Calculations on Sn₆SiO₈(110) [No. 216] (top layer 2 Sn, then O) with DFT-r2SCAN yield a surface relaxation Δz of the outer Sn atoms (relative to the slab center, outward positive) of -0.31 Å.
Calculations on Ba₂AgAu₄Sb₃(112) [No. 115] (top layer AuSb, then Ba₂AgAu₂Sb) with r2SCAN+rVV10 yield a surface relaxation Δz of the outer Sb atoms (relative to the slab center, outward positive) of 0.28 Å and a surface relaxation Δz of the outer Au atoms (relative to the slab center, outward positive) of -0.51 Å.
Calculations on YSc₄O(010) [No. 63] (top layer Y, then Sc) with DFT-r2SCAN yield a surface relaxation Δz of the outer Y atoms (relative to the slab center, outward positive) of 0.09 Å.
With DFT-r2SCAN, we obtain for a (010)-oriented surface of CaSeO₄ (calcium selenate) [No. 64] (top layer O, then CaSeO₂) a surface relaxation Δz of the outer O atoms (relative to the slab center, outward positive) of 0.02 Å.